First-principles data

Compound, Case, Functional, Remark, log10 of the barrier-crossing rate in s⁻¹ per vacant site from the gas phase at 100 °C and 1 Torr, log10 of the barrier-crossing rate in s⁻¹ per vacant site from the gas phase at 200 °C and 1 Torr, log10 of the barrier-crossing rate in s⁻¹ per vacant site from the gas phase at 300 °C and 1 Torr, log10 of the barrier-crossing rate in s⁻¹ per vacant site from the gas phase at 400 °C and 1 Torr, Common logarithm of the rate coefficient in s⁻¹ for reaction from the adsorbed state at T = 100 °C, Common logarithm of the rate coefficient in s⁻¹ for reaction from the adsorbed state at T = 200 °C
clean α-quartz SiO2(0001) terminated with Si–O–Si bridges, "reaction ZrCl4 → ZrCl3* + Cl* (dissociative adsorption), computational cell spanning 1.44 nm^2", transition-state theory on r2SCAN+rVV10, this method missed its lab check on barriers; may be largely strain, -47.0, -37.0, -30.4, -25.7, -40.4, -29.4